{"formula": "Dy2O2(CN2)", "sg": "P-3m1", "case": "at 300 K", "xc": "r2SCAN", "phononic part of the thermal conductivity for heat flow along the crystallographic a axis [W/mK]": 11, "lattice thermal conductivity κl in the b direction [W/mK]": 11, "κph ∥ c [W/mK]": 6.1}